Calculated properties

formula, space group, case, method, result, experiment
rhombohedral sodium tantalum niobium oxide Na2TaNbO6, R3, -, DFT (PBEsol), electron effective mass m* 0.65 m_e, -
zinc-blende CdSe, F-43m, "Te-for-Cd substitution (TeCd), 6.25% Te", HSE06 hybrid DFT, theoretical widest gap in the density of states around EF 1.147 eV; theoretical occupied-unoccupied gap 1.147 eV, "undoped CdSe (zincblende, F-43m): band gap = 1.7 eV (300 K)"
rhombohedral Ca4Ag2ZnGa intermetallic, R-3m, "(11-20) face, 7.7 Å film", DFT (PBEsol), electron work function 3.17 eV, -
trigonal NbSn3S7Se, P3m1, -, r2SCAN+D3(BJ), a 3.606 Å; cell parameter along the c axis 24.04 Å, -
monoclinic CdSbSe2I, C2/m, -, HSE06 hybrid DFT, formation energy -0.51 eV per atom, -
tetragonal gadolinium cobalt silicide GdCoSi3, I4mm, "Bi-for-Si substitution (BiSi) (5-fold site), 1 in 15", SevenNet-0 (machine-learned potential), energy of substitution 1.54 eV, -
tetragonal CoPtNi2 intermetallic, P4mm, "(110) face, 5.5 Å film", HSEsol, electron work function 4.73 eV, -
tetragonal Li4OBr2, I4/mmm, "(100) face, 7.8 Å film", rMS-RPBEl, VBM depth below vacuum 5.67 eV, -